Computed values

Formula  Symmetry  Case  observed  Method  Result
CaMn$_2$N$_2$  No. 164  -  -  r2SCAN meta-GGA  computed band-gap energy 0.37 eV
Ba2B3S6F  P-6c2  -  -  HSE06 hybrid DFT  heat of formation -1.42 eV per atom
NH4IBr2  P-42m  -  -  the Bethe-Salpeter equation (on r2SCAN's bands)  lowest singlet exciton binding energy from the Bethe–Salpeter equation 1.028 eV; E(S$_1$) − E(T$_1$) 535.4 meV
ScNb$_4$GaSi$_3$  No. 2  -  -  a learned potential, quasi-harmonic to first order, on a structure that the potential relaxed and DFT didn't  MLIP-predicted CLTE at T = 300 K, averaged over the three axes 6.9 ppm/K; linear thermal expansivity α averaged over 300–1000 K with a machine-learned force field 7.5 ppm/K; MLIP-predicted mode-averaged Gruneisen parameter at T = 300 K 1.56; thermal pressure coefficient αK_T at 300 K (MLIP) 3.47 MPa/K
Zr$_5$SnSb$_3$  No. 193  -  -  r2SCAN meta-GGA  atomic volume 22.1 Å3/atom
Ag$_2$CuAuI$_4$  No. 82  -  -  HSE06 hybrid DFT  computed lowest direct bandgap 1.94 eV
Y$_2$TeO$_6$  No. 150  -  -  r2SCAN meta-GGA  electron effective mass m* 0.82 m₀
germanium disulfide (GeS$_2$)  No. 72  -  GeS2 (amorphous): refractive index 2.2 (at 589 nm)  an independent-particle absorption spectrum (r2SCAN+rVV10, shifted to HSE06's gap)  589 nm birefringence 0.306; optical constant n at 589 nm 2.28; computed energy of the absorption threshold above the fundamental gap 0.73 eV
platinum(II) iodide (PtI$_2$)  No. 12  temperature: 300, carriers: electrons, doping: 19  -  strained cells' stresses (r2SCAN+D4)  P-wave modulus M as provided to AMSET 26 GPa
LiMgCuBe$_3$  No. 160  -  -  r2SCAN meta-GGA  atomic volume 11.5 Å3/atom
KCu$_6$Se$_6$  No. 69  wavelength: 633, thickness: 10  -  r2SCAN meta-GGA  a* 5; b* -16; C* 17; flat-surface absorptance averaged over the solar spectrum 57 %; light transmittance τ$_v$ of a layer of thickness 10 nm under daylight illumination 84 %; width of the photon-energy interval showing hyperbolic behaviour 1.43 eV
CsAu3Te2  P-3m1  -  -  HSE06 hybrid DFT  computed lowest direct bandgap 3.04 eV
alpha-lanthanum metaborate  -  -  -  Boltzmann equation in r2SCAN  wave-like tunneling fraction of the lattice thermal conductivity at 300 K from the Boltzmann transport equation with r2SCAN 8 %; orientationally averaged κ$_{lat}$ at 300 K from r2SCAN 5.7 W/m·K; ratio of κ$_L$ in the most conductive direction to that in the least conductive at 300 K (Boltzmann transport, r²SCAN) 3.07; lattice thermal conductivity along the least conductive direction at 300 K (BTE, r2SCAN) 3.34 W/m·K; average relative linewidth ⟨Γ/ω⟩ at 300 K from the r2SCAN phonon Boltzmann equation 1.6 %
SrGa$_4$  No. 139  -  -  r2SCAN meta-GGA  volumetric mass density 5.82 g/cm3; decomposition energy (negative if stable) -52 meV/atom; crystal binding energy relative to isolated atoms 3.11 eV per atom; density of states at the Fermi level 0.18 per eV per atom
BiTeBr  P3m1  -  -  HSE06+D3  atomic volume 32.9 Å3/atom
LiCaBi  No. 62  -  -  HSE06 hybrid DFT  computed lowest direct bandgap 1.04 eV
Zr$_4$H$_5$  No. 111  -  -  r2SCAN meta-GGA  maximum phonon frequency ω$_{max}$ at the Gamma point (no NAC) 1300 cm⁻¹; minimum optical vibrational frequency 147 cm⁻¹; frequency ω for in-phase motion of hydrogen and its periodic copies 1193 cm⁻¹
CaBi$_2$Br$_2$  No. 166  -  -  rev-vdW-DF2  volumetric mass density 5.69 g/cm3; decomposition energy (negative if stable) 62 meV/atom
strontium thioaluminate (SrAl$_2$S$_4$)  No. 97  -  -  r2SCAN meta-GGA  atomic volume 23.6 Å3/atom
PdBr2  Pnnm  -  -  r2SCAN+rVV10  maximum phonon frequency ω$_{max}$ at the Gamma point (no NAC) 241 cm⁻¹; strongest Raman mode frequency 172 cm⁻¹; Raman efficiency of the most intense line above 50 cm⁻¹ 102652 10⁻⁹ per cm and steradian; total Raman dS/dΩ (non-LO modes with ω > 50 cm⁻¹) 124570 10⁻⁹ per cm and steradian; area of the strongest Raman peak normalized to the total area above 50 cm⁻¹ (LO phonons omitted) 82 %
Li$_2$MgI$_4$  No. 121  -  -  DD-r2SCANH with spin-orbit coupling  computed band-gap energy 6.01 eV
Li2HgGeTe4  I-4  -  -  HSE06 hybrid DFT  magnetic moment per atom 0.00 μ_B/atom
Pt$_5$CdSb  No. 123  -  -  r2SCAN meta-GGA  volumetric mass density 16.46 g/cm3; decomposition energy (negative if stable) -24 meV/atom; crystal binding energy relative to isolated atoms 4.89 eV per atom; density of states at the Fermi level 0.37 per eV per atom
Hg$_3$O$_2$  No. 2  -  -  rev-vdW-DF2  heat of formation -0.29 eV per atom